Computed values

With DFT-PBEsol, we obtain for Sb grain-boundary diffusion in fcc Rh along the Σ5 (210)[001] symmetric tilt boundary (remark: the same calculation in r2SCAN missed its lab check) an energy of the substitutional Sb above the most stable state of Sb there of 0.00 eV, an energy of the pair of substitutional Sb and a vacancy on Rh sites above the most stable state of Sb there of 0.50 eV and an energy of the Sb interstitial or interstitialcy above the most stable state of Sb there of 1.19 eV.
Calculations on the reaction Ru(C2H5)Cp(CO)2* → Ru(C2H5)Cp(CO)* + CO* on Ru(10-15) with harmonic transition-state theory on r²SCAN+rVV10//rev-vdW-DF2 (remark: the same calculation in rev-vdW-DF2 missed its lab check on barriers; an adsorbate's ring lies on the surface, and has nearly left its metal) yield a log10 of the backward rate constant in s⁻¹ (300 °C, per site at unit coverages) of -7.7.
With r²SCAN+rVV10, we obtain for the band of the twist of SiH2 bonded to N and O (mixed with the C-C stretch of CH3 bonded to C; one mode per cell) at the reacting site before the step O-H* + O-SiH2(NHtBu)* → (O)2SiH2* + tBuNH2 (earlier: SiH2(NHtBu)2 binds at O-H and loses NHtBu as tBuNH2) on a-InGaZnO4 with 6.9 surface OH sites per nm² (1.2 nm² cell) (remark: such values missed their lab check in r2SCAN+rVV10; one small patch, and a learned potential made the glass) a harmonic wavenumber of 810 cm-1.
With HSE06 ΔSCF on r²SCAN+rVV10 geometries, we obtain for a C atom (bonded to 3 H and Ga; one of 3 alike) of intact adsorbed GaMe3 on bare Ge(100) p(2×2) surface with tilted dimers (coverage 0.78 per nm²) (remark: its lab check passed, but had no case like this; at best metastable, as a reacted form is lower) a core-level C 1s binding energy (from the vacuum level of the adsorbate-free surface, calibrated to one measured line) of 287.37 eV.
Calculations on an isolated [10-10] nanowire with a diameter of 0.44 nm, made of Ta2N [P-3m1] (6 atoms per repeat, as Ta4N2, 300 K, current along the wire) with PBEsol on rescaled r²SCAN geometries (remark: not checked against measurements; functionals differ widely on its moments) yield a ballistic conductance (Fermi level shifted by -0.2 eV) of 4.11 G₀, a ballistic conductance (Fermi level shifted by -0.1 eV) of 4.04 G₀, a ballistic conductance (Fermi level shifted by +0.1 eV) of 4.15 G₀ and a ballistic conductance (Fermi level shifted by +0.2 eV) of 2.16 G₀.
Calculations on the reaction MoOF4(g) + 5/3 CH3CH(CH3)OH(g) → Mo(s) + 3/2 CH3C(CH3)O(g) + 1/2 CO2(g) + 1/6 H2O(g) + 4 HF(g) with ωB97M(2) with measured sublimation enthalpies (remark: the same calculation in ωB97M-V missed its lab check) yield a reaction enthalpy at 298 K of 1.61 eV.
With PBEsol + harmonic transition-state theory on rescaled r²SCAN geometries and vibrations, we obtain for migration of the P interstitial in Al3Ni2 [P-3m1] (at rest P takes a site of Al and pushes that atom out, in the fastest direction, within the (001) plane, under 1 bar of P2, as if the solution stayed dilute and no compound formed) (remark: not checked against measurements; one saddle of the network is mostly a move of host atoms, with an assumed prefactor; beyond the dilute limit, so only a formal value) a log10 of the permeability in atoms/(m s) (100 °C) of 12.8 and a log10 of the permeability in atoms/(m s) (400 °C) of 15.1.
With DFT-HSE06, we obtain for an interstitial H atom complexed with a N atom occupying an O lattice site in bixbyite Y2O3 (charge -1, spin 1/2, about C1 symmetry, nucleus: N with 1 H at 1.03 Å and 4 Y at 2.32 to 2.43 Å, part of the defect, 2.43 Å from the atom with the most spin) (remark: this charge is never the stable one) an isotropic ¹⁴N hyperfine coupling a of 3.09 MHz, an axial ¹⁴N hyperfine coupling b (A∥ = a + 2b) of 0.23 MHz, a quadrupole coupling eQVzz/h of ¹⁴N of 2.70 MHz, a field-gradient asymmetry η of 0.48, a net spin on the atom (in its Voronoi cell) of 0.005 electrons and a net s spin on the atom (in its PAW sphere) of 0.001 electrons.
Calculations on the band of the C-C stretch of CH bonded to two C and Hf (mixed with the bend of CH bonded to two C and Hf; the 2nd highest in wavenumber of 3 such; 5 modes per cell) at the reacting site after the step Si-H* + Hf(MeCp)2Me(OMe) → Si-Hf(MeCp)2(OMe)* + CH4 on H-terminated Si(100)-(2×1) (one H per dimer atom) (1.2 nm² cell) with DFT-PBEsol (remark: the product may have lower forms) yield a mean length of the stretching bonds of 1.419 Å.
Calculations on the O knock-on in HfO2 (monoclinic baddeleyite structure, axes a < b < c, β = 99°, bonded to 4 Hf, 192-atom cell at 0 K, kicked along [-0.2 -0.29 -1], 33° from pointing at a bonded neighbour, on a line that passes 0.9 Å from the O atom 2.5 Å ahead, one trajectory after a recoil of 42.8 eV) with r²SCAN molecular dynamics yield a potential energy over the perfect crystal's (at 27.77 fs) of 22.87 eV, a potential energy over the perfect crystal's (at 42.01 fs) of 26.40 eV, a potential energy over the perfect crystal's (at 63.7 fs) of 29.09 eV, a potential energy over the perfect crystal's (at 93.75 fs) of 28.90 eV, a potential energy over the perfect crystal's (at 139.35 fs) of 24.77 eV and a potential energy over the perfect crystal's (at 209.13 fs) of 22.01 eV.
With r²SCAN+rVV10, we obtain for a single Co adatom on the Ta(110) surface whose outermost layer is one-quarter Zn (remark: this method missed its lab check on metal adatoms; functionals disagree on its spin; the added element's arrangement is assumed) an adsorption energy from the free atom (negative if bound) of -4.521 eV.
Calculations on a C atom occupying an O lattice site complexed with an Al atom occupying a Zr lattice site in monoclinic ZrO2 (charge +2, at a 3-fold site of O, C1 symmetry, local vibrational mode: the 2nd highest of 2, mainly a stretch of O-C) with DFT-r2SCAN yield a share of the mode's kinetic energy (on the defect's C) of 0.64, a share of the mode's kinetic energy (on an O 1.39 Å from the defect's C) of 0.27 and a share of the mode's kinetic energy (on an O 1.34 Å from the defect's C) of 0.06.
With RPBE//r²SCAN+rVV10, we obtain for the etch step *NH + HBr(g) → Br (held as an anion, near the surface but with no covalent bond to it) + *NH-H (HBr splitting its H-Br bond) on GaN(10-10) with all top-layer Ga and N atoms singly terminated by NH2 and H, respectively (0.99 nm² cell) (remark: not checked against measurements; a barrierless path may exist; a higher saddle may lie on the way; a lower path may exist; the saddle covers only a later part of the step; the saddle covers only part of the step; the saddle may be that of another motion) a reverse barrier (from an intermediate) of 2.25 eV.
With HSE06-D3(BJ)//r²SCAN+rVV10, we obtain for the reaction Hf* + F* + Hacac(g) → Hf(acac)* + HF(g) at a top Hf atom (originally bonded to 6 F) on HfF4(-111) (1.78 nm² cell) (remark: not checked against measurements) a reaction energy of the ligand's uptake of -0.87 eV.
Calculations on the water-phase oxidation of Ge-H in the SiGe model cluster GeH2(SiH3)-H by H2O2 with HF (3 further explicit waters, etchant at 1 mol/L, its parts already together, one-step oxidation) with ωB97M-V/SMD//B3LYP-D4 (remark: this method missed its lab check; B3LYP-D4 and ωB97M-V disagree, so the saddle may be misplaced; probably too high, as this functional overestimates saddles with a long O-O bond; ωB97M-V's barriers for Ge and SiGe are far above those from measured etch rates) yield a gas-phase electronic part of the Gibbs energy barrier at 25 °C of 125.1 kJ/mol, a continuum solvation part of the Gibbs energy barrier at 25 °C of -7.4 kJ/mol, a zero-point part of the Gibbs energy barrier at 25 °C of -10.1 kJ/mol, a thermal enthalpy part of the Gibbs energy barrier at 25 °C of 2.0 kJ/mol and an entropic (-TΔS) part of the Gibbs energy barrier at 25 °C of 43.1 kJ/mol.
With HSE06-D3(BJ)//r²SCAN+rVV10 with a CCSD(T) cluster correction, we obtain for the etch step (*O)2SiF2 + HF(g) → (*O)SiF3 + *OH (HF breaking the Si-O back bond; once the site has reacted with 1 HF) on (10-10) α-quartz SiO2 bearing 7.6 vicinal OH groups per nm² (1.31 nm² cell) (remark: r2SCAN+rVV10 missed its lab check on barriers) an activation barrier (from the adsorbed state) of 1.79 eV, a transition-state energy (relative to the separated reactants) of 1.09 eV and a reverse barrier of 1.32 eV.
Calculations on a Ge dangling bond (backed by three O) near the interface of nitrided GeO2 on Ge(001) (5.1 Å into the amorphous GeO2 from interface 1, total charge 0, reaction: Ge• + H2O → Ge-OH + H) with LC-ωPBE (remark: one path at one site in one model; the released atom ends up bonded, not free; an end point may not be fully relaxed; more than one step, with one saddle converged; the path dips below its end; not checked against measurements) yield a reverse barrier of 1.72 eV.
Calculations on a Zr atom occupying a Ca lattice site in fluorite CaF2 with DFT-r2SCAN yield a distance from the Zr atom to its nearest neighbour, F (charge -2) of 2.34 Å and a displacement of the Zr atom from the lattice site (charge -2) of 0.30 Å.
Calculations on TiO2:Ga,Cl (rutile, 1 Ga_Ti + 1 Cl_O in 16 f.u.) (lowest arrangement found, stress-free, space group Cm, the ideal rutile cell's axes a ≤ b) with DFT-PBEsol (remark: not checked against measurements; the rutile cell can't hold a distortion that may lower it; undoped rutile TiO2 comes out much too soft; includes local shifts around the defects) yield a mean polar displacement of Ti along a of 0.080 Å, a mean polar displacement of Ti along b of 0.080 Å and a mean polar displacement of Ti along c of 0.017 Å.
Calculations on a Zn atom (bonded to 4 O; 3.21 Å from the defect) at an O vacancy holding one H (charge +1; as H on metal; the missing O was bonded to 1 In and 3 Zn; nearest metals Zn at 1.7 Å, Zn at 2.2 Å, In at 2.2 Å, Zn at 2.5 Å and Zn at 3.2 Å) in a-InZnO (In:Zn = 1:3) with LAK on r²SCAN geometries (remark: such values missed their lab check; a learned potential made the glass) yield a quadrupole coupling C_Q of ⁶⁷Zn of 26.0 MHz.
With rev-vdW-DF2, we obtain for crystalline Be4(NO3)6O (molecular crystal, space group Pa-3, 8 formula units per primitive cell) (remark: this method missed its lab check on differences between like compounds; probably too high, as the crystal has no thermal expansion or disorder) a sublimation entropy at 298 K and 1 bar of 241 J/(mol K).
With DFT-PBEsol, we obtain for C substituting for O in a TiN(111)/monoclinic HfO2(001)/TiN(111) stack (1.4 Å from the electrode's outer plane at interface 1, at a site bonded to 2 Hf + 1 Ti, 6.3×10¹³ per cm²) (remark: one site in one model; the defect moves or rebonds away from this site; not checked against measurements) a formation energy at the electrode's Fermi level (against graphite and O2 molecules) of 4.86 eV.
Calculations on a recoiling In atom in InP [F-43m] (bonded to 4 P, 144-atom cell at 0 K, kicked about 3° off [-1-1-1], 68° from pointing at a bonded neighbour, on a line that passes 2.2 Å from the P atom 4.4 Å ahead, one trajectory after a recoil of 10.9 eV) with r²SCAN molecular dynamics (remark: may be off, as a trajectory didn't conserve energy well) yield a kinetic energy of the struck atom (at 7.84 fs) of 10.54 eV, a kinetic energy of the struck atom (at 10.51 fs) of 10.34 eV, a kinetic energy of the struck atom (at 15.94 fs) of 9.89 eV, a kinetic energy of the struck atom (at 24.31 fs) of 9.19 eV, a kinetic energy of the struck atom (at 33.02 fs) of 8.41 eV and a kinetic energy of the struck atom (at 51.96 fs) of 6.30 eV.
With DFT-r2SCAN, we obtain for an O atom (bonded to 3 Ga; 3.47 Å from the defect) at an O vacancy (charge +2; the missing O was bonded to 3 Ga; nearest metals Ga at 1.9 Å, Ga at 1.9 Å, Ga at 2.0 Å, Ga at 3.5 Å and Ga at 3.6 Å) in a-InGaO (In:Ga = 1:5) (remark: not checked against measurements; a learned potential made the glass; without the cell's charged background, about 0.2 eV higher per unit of positive charge; with the core hole its sign may differ) an initial-state O 1s binding-energy shift (relative to its element's mean in the defect-free film) of 0.28 eV and an initial-state O 1s binding-energy shift (relative to the same atom without the defect) of -0.17 eV.